Simulation summary

Calculations on the gas-phase ion-pair formation e⁻ + PtBr → Pt⁺ + Br⁻ + e⁻ with CCSD(T)//ωB97X-D3(BJ) (remark: not checked against measurements) yield a 0 K thermochemical limit for the reaction of 8.44 eV.
With r²SCAN-D4//ωB97X-D3(BJ), we obtain for the gas-phase dissociative electron attachment e⁻ + SnMe3(OSiH3) → SnMe2(OSiH3)⁻ + CH3 (remark: not checked against measurements) a 0 K thermochemical limit for the reaction of 0.53 eV.